[r2SCAN+rVV10] Rb6Sn5I6F10 (C2/m, No. 12): volume = 28.4 Å³ per atom
[r2SCAN+rVV10] Ba2LaInTe5 (Cmc2_1, No. 36): shear modulus = 17.0 GPa, Young's modulus = 43.2 GPa, Poisson ratio = 0.27, density = 5.75 g/cm³, hydrostatic bulk modulus = 30.9 GPa, universal anisotropy index = 0.70